Computed values

Within HSE, N in an interstitial position (N<sub>i</sub>) in InGaZnO<sub>4</sub> [No. 10] (Ga and Zn ordered in rows, charge +1, spin 1, about Cs symmetry, nucleus: In with 6 O at 2.10 to 2.31 Å, 2.95 Å from the atom with the most spin) (remark: this charge is never the stable one; the isotropic part lacks core polarization) is found to have a Fermi contact hyperfine parameter a of ¹¹⁵In of 20.9 MHz and an anisotropic ¹¹⁵In hyperfine interaction constant b (A∥ = a + 2b) of 3.60 MHz.